| compound | case | method | share of the mode's kinetic energy (on an N 1.67 Å from the defect's B) |
|---|---|---|---|
| gallium mononitride (GaN) | Mn substituting for Ga complexed with B substituting for Ga (Mn$_{Ga}$–B$_{Ga}$), charge 0, C1 symmetry, local vibrational mode: the 8th highest of 9, in a phonon gap | r2SCAN | 0.05 |